Calculated properties

unsaturated bond on a Si atom bonded to three other Si atoms, close to the interface of Al₂O₃ on Si(001), 0.5 Å into the Si from interface 2, the lower (001) face of Si against Al2O3, total charge 0, reaction: among the atoms of Si-Cl + H2O, a step that breaks Si-Cl, Al-O and O-H and forms Si-O, Al-Cl and O-H | r2SCAN+rVV10 (remark: one path at one site in one model; a more direct path may be much lower; the products have a lower arrangement; not checked against measurements) | reverse barrier: 1.03 eV
a-In-Zn-O (cation ratio In:Zn = 1:5), O atom (bonded to 4 Zn; 2.84 Å from the defect) at an O vacancy holding one H (charge +1; as H on metal; the missing O was bonded to 2 In and 1 Zn; nearest metals Zn at 2.0 Å, In at 2.1 Å, In at 2.5 Å, Zn at 2.8 Å and Zn at 3.2 Å) | HSE06 on r2SCAN geometries (remark: such values missed their lab check; a learned potential made the glass) | C_Q (e²qQ/h) of ¹⁷O: -1.99 MHz